{"compound": "orthorhombic (oIII, Pca2_1) Hf0.5Zr0.5O2 with 3.12% of its oxygen sites left vacant without charge compensation", "system": "stress-free, one quasi-random Hf16Zr16O62 cell, uniform polarization reversal with the polar and spacer layers swapping roles", "method": "r²SCAN", "remark": "the same calculation in r2SCAN+rVV10 missed its lab check; real films switch at far lower fields", "theoretical intrinsic coercivity from the steepest slope of the polarization-reversal path, forward [MV/cm]": 14.9, "intrinsic coercive field from the maximum slope of the switching path, backward [MV/cm]": 11.1}
{"compound": "H-transfer step from adsorbed CCCHO to the Cu(111) surface, CCCHO* → CCCO* + H*", "method": "optB88-vdW//rev-vdW-DF2", "remark": "not checked against measurements", "reaction energy relative to isolated adsorbed species, without coadsorbate interactions [eV]": 0.29}
{"compound": "hexagonal GeO2", "system": "As substitutional on Ge", "method": "DD-RSH-CAM", "remark": "the host's gap may be too wide; this method missed its lab check", "charge-state transition level (+/-) referenced to the VBM [eV]": 6.46, "charge-state transition level (+/-) under the CBM [eV]": 2.21}
{"compound": "BN", "space_group": "F-43m", "system": "Ni on B's site, neutral, 3 unpaired electrons, 1e20 defects/cm³", "method": "HSE06 (partly with r2SCAN force constants) + T-matrix and Boltzmann transport", "remark": "the same calculation in r2SCAN missed its lab check; leaves out scattering by the defect's spin or reorientation; from a small supercell, whose images affect the defect strongly", "phonon thermal conductivity degradation (T = 300 K) [%]": 57, "additional thermal resistivity at 300 K [m K/kW]": 1.5}
{"compound": "Si(100)-(2×1) with the dangling bond of every dimer atom saturated by one H", "system": "C atom (in C9H24HfN3; bonded to 3 H and C; one of 3 alike) of the adsorbed product of the step Si-H* + Hf(NEtMe)4 → Si-Hf(NEtMe)3* + HNEtMe, coverage 0.85 per nm²", "method": "PBEsol ΔSCF on r2SCAN+rVV10 geometries", "remark": "not checked against measurements; the product may have lower forms", "C 1s binding energy shift relative to C bonded to 3 H and one C in gas-phase Hf(NEtMe)4 [eV]": -0.02}
{"compound": "CH3C(CH2)CCH* on mixed Ru/Si-terminated RuSi(110) (CsCl structure)", "method": "rev-vdW-DF2", "remark": "this method missed its lab check on binding energies", "free energy of adsorption with harmonic vibrational contributions at 200 °C and 10 Pa [eV]": -0.92, "free energy of adsorption with harmonic vibrational contributions at 300 °C and 10 Pa [eV]": -0.60, "free energy of adsorption with harmonic vibrational contributions at 400 °C and 10 Pa [eV]": -0.28}
{"compound": "pseudomorphic Nb on Fe(100)", "system": "1 monolayer", "method": "r2SCAN+rVV10", "work function [eV]": 4.66, "minimum first-layer–substrate Fe distance [Å]": 2.64, "mean Bader charge per first-layer atom [e]": 0.27, "absolute value of the Hirshfeld-projected spin moment per atom, top layer [Bohr magnetons]": 0.21, "d-band centre of the outermost atomic layer, referenced to the Fermi energy [eV]": 0.57}
{"compound": "hydroxylated monoclinic HfO2(-111) surface (2.3 terminal OH/nm², 2.3 bridging OH/nm²)", "system": "F atom (bonded to Hf, and to Hf of the surface; one of 2 alike) of intact adsorbed HfF4, coverage 0.76 per nm²", "method": "HSE06 ΔSCF on r2SCAN+rVV10 geometries", "remark": "its lab check passed, but had no case like this", "EB(F 1s) (adsorbate-free surface E_vac = 0, calibrated to one experimental line) [eV]": 690.51}
{"compound": "a-InGaZnO (In:Ga:Zn = 3:1:1)", "system": "O atom (bonded to 2 In, 1 Ga and 1 Zn; 2.78 Å from the defect) at interstitial H (charge -1; as a hydroxyl; nearest metals In at 2.7 Å, In at 2.7 Å, In at 3.0 Å, In at 3.3 Å and In at 3.5 Å)", "method": "HSE06 on r2SCAN geometries", "remark": "such values missed their lab check; a learned potential made the glass; it may ionize in a larger cell; metals trap two of the electrons, and in HSE06 such forms are almost never as stable as charge +1; the sign means little, as η is near 1", "¹⁷O quadrupole coupling constant (C_Q) [MHz]": 2.28}
{"compound": "Hf1 O4 Zr1", "space_group": "No. 65", "system": "Al substitutional on Zr", "method": "DD-RSH-CAM", "remark": "this method missed its lab check", "q_max (stable charge states) [e]": 3, "lowest stable charge state q [e]": -1}
{"compound": "gas-phase dissociation Mo(C4H6)(CO) → Mo(CO) + 1,3-C4H6", "system": "ligand: butadiene", "method": "PBE0-D3(BJ)//ωB97X-D3(BJ)", "remark": "not checked against measurements", "bond dissociation energy at 0 K [eV]": 2.85}
{"compound": "Sc(cyclo[CCHCHCHCH])Cp adsorbed on Sc/Si-terminated ScSi(010) (axes c < a < b)", "method": "r2SCAN+rVV10//rev-vdW-DF2", "remark": "the same calculation in rev-vdW-DF2 missed its lab check; the program warned about an electronic state", "formation energy relative to Sc(s), CH4(g) and H2(g) [eV]": 8.99}
{"compound": "OH-terminated α-cristobalite SiO2(101) with 4.9 single Si-OH groups per nm²", "system": "band of the symmetric N-C stretch of CH3 bonded to N (mixed with the rock of CH3 bonded to N; one mode per cell) at the reacting site after the step O-H* + SiMe2(NMe2)2 → O-SiMe2(NMe2)* + HNMe2, 1.6 nm² cell", "method": "rev-vdW-DF2", "remark": "not checked against measurements; the product may have lower forms", "out-of-plane IR intensity per cell [km/mol]": 22}
{"compound": "alpha-Al2O3", "space_group": "R-3c", "system": "Sb on Al's site, charge +1, spin 1/2, about C3 symmetry, nucleus: Al with 6 O at 1.84 to 1.98 Å, 3.25 Å from the atom with the most spin, mean of 3 alike", "method": "DD-PBE0 on HSE06 geometries", "remark": "this charge is never the stable one; the isotropic part lacks core polarization", "²⁷Al isotropic hyperfine coupling constant [MHz]": -3.59, "axial hyperfine coupling constant b of ²⁷Al with A∥ = a + 2b [MHz]": 0.46}
{"compound": "gas-phase abstraction reaction of H atoms with ReCl5 to give ReCl4 and HCl", "method": "transition-state theory with Eckart tunneling on CCSD(T)//ωB97X-D3(BJ)", "remark": "not checked against measurements; strong spin-orbit coupling is left out; its basis overbinds saddles with such heavy atoms, so the barrier is probably too low", "log₁₀ of the rate coefficient in cm³ molecule⁻¹ s⁻¹ at 100 °C in the high-pressure limit": -12.6, "log₁₀ of the rate coefficient in cm³ molecule⁻¹ s⁻¹ at 200 °C in the high-pressure limit": -12.3, "log₁₀ of the rate coefficient in cm³ molecule⁻¹ s⁻¹ at 300 °C in the high-pressure limit": -12.1, "log₁₀ of the rate coefficient in cm³ molecule⁻¹ s⁻¹ at 400 °C in the high-pressure limit": -11.9}
{"compound": "gas-phase reaction Sb(OtBu)3 → Sb(OH)(OtBu)2 + Me2C=CH2", "method": "transition-state theory on r2SCAN-D4//PBE0-D3(BJ)", "remark": "not checked against measurements", "log10[k∞(200 °C)/s⁻¹]": -8.5, "log10[k∞(300 °C)/s⁻¹]": -4.5, "log10[k∞(400 °C)/s⁻¹]": -1.7}
{"compound": "amorphous Si3N4 bearing 4.3 NH2 groups and 4.3 NH groups per square nanometer", "system": "C atom (in CH3O3S; bonded to 3 H and S) of reacted MeSO3H (split into CH3O3S (on Si) and H (on N)), coverage 0.86 per nm²", "method": "PBEsol ΔSCF on r2SCAN+rVV10 geometries", "remark": "its lab check passed, but had no case like this; one small patch, and a learned potential made the glass; the surface is metastable, as it has a lower form; other products may be lower", "EB(C 1s) (adsorbate-free surface E_vac = 0, calibrated to one experimental line) [eV]": 290.63}
{"compound": "a-InGaZnO (In:Ga:Zn = 5:1:6)", "system": "In atom (with a share of the trapped electrons; neighbours O at 2.10, 2.11, 2.23 and 2.25 Å; nearest metal In at 2.88 Å; 2.35 Å from the defect) at an O vacancy holding one H (charge -1; as H on metal; the missing O was bonded to 3 In; nearest metals In at 1.9 Å, In at 2.2 Å, In at 2.4 Å, In at 2.5 Å and Ga at 3.6 Å)", "method": "LAK on r2SCAN geometries", "remark": "such values missed their lab check, which had only other elements; a learned potential made the glass; it may ionize in a larger cell; metals trap two of the electrons, and in HSE06 such forms are almost never as stable as charge +1; includes a lasting rearrangement of the glass", "indium-115 quadrupolar coupling C_Q [MHz]": 263, "asymmetry parameter η of the electric field gradient tensor": 0.48}
{"compound": "dissociation of SiCl2OC(CH3)(CHC(CH3)(O))* into acac* and SiCl2* on Si-terminated RhSi(011) (MnP structure, b < a < c setting)", "system": "acac: acetylacetonate", "method": "r2SCAN+rVV10//rev-vdW-DF2", "remark": "the same calculation in rev-vdW-DF2 missed its lab check; the saddle has no imaginary mode on a rigid slab", "reaction barrier measured from the adsorbed reactant [eV]": 1.08}
{"compound": "Ru", "space_group": "No. 194", "system": "suspended 1.15 nm diameter [10-10]-oriented nanowire, 36 atoms per repeat", "method": "RPBE on rescaled r2SCAN geometries", "remark": "functionals differ widely on its moments", "maximum atomic magnetic moment [Bohr magnetons]": 0.64, "minimum local magnetic moment (negative if antiparallel to the largest) [Bohr magnetons]": -0.02, "net total of the atom-resolved magnetic moments (36-atom cell) [Bohr magnetons]": 4.02}
{"compound": "CH_ad → Cad + H_ad on Al/Rh-terminated RhAl(110)", "method": "harmonic transition-state theory on optB88-vdW//rev-vdW-DF2", "remark": "the same calculation in rev-vdW-DF2 missed its lab check on barriers", "log10 kf(200 °C) in s⁻¹": -1.5, "log10 kf(300 °C) in s⁻¹": 1.1, "log10 kf(400 °C) in s⁻¹": 2.9, "log10 of the reverse rate constant in s⁻¹ at 300 °C, per site at unit coverages": 5.7}
{"compound": "Ba1 Ni2 Si2", "space_group": "No. 63", "system": "r2SCAN structure, axes b < a < c", "method": "HSE", "areal ballistic conductance for transport normal to the (111) plane [×10¹⁵ S/m²]": 0.292}
{"compound": "HfO2:(Y,Ta) in the polar Pca2₁ phase, on 6.25% and 6.25% of cation sites respectively", "system": "stress-free, one quasi-random Hf28Y2Ta2O64 cell, uniform polarization reversal through the tetragonal structure", "method": "GGA-PBEsol", "remark": "the same calculation in r2SCAN+rVV10 missed its lab check; real films switch at far lower fields", "theoretical intrinsic coercivity from the steepest slope of the polarization-reversal path, forward [MV/cm]": 16.2, "intrinsic coercive field from the maximum slope of the switching path, backward [MV/cm]": 16.9}
{"compound": "reduced-density amorphous InGaZnO4 (ρ = 5.53 g cm⁻³)", "system": "Zn atom (bonded to 4 O; 3.34 Å from the defect) at an O vacancy holding one H (charge -1; as H on metal; the missing O was bonded to 3 In and 1 Ga; nearest metals Ga at 2.0 Å, In at 2.2 Å, In at 2.3 Å, In at 2.7 Å and In at 3.0 Å)", "method": "r²SCAN", "remark": "such values missed their lab check; a learned potential made the glass; metals trap two of the electrons, and in HSE06 such forms are almost never as stable as charge +1", "QCC C_Q for Zn-67 [MHz]": 16.5, "asymmetry parameter η of the electric field gradient tensor": 0.87}